α-In2Se3-structured In2S3 bilayer, back to back with the fourfold sides outermost, AbBcA BaCcB → AbBcA CbAaC sliding (under +4% biaxial strain, stacking listed bottom to top, anions in uppercase) was studied in LDA (remark: not checked against measurements; a change to the β form may be easier than sliding), where its sliding energy barrier equals 33.10 meV per unit cell and its lateral sliding barrier divided by the in-plane cell area equals 2.416 meV/Å².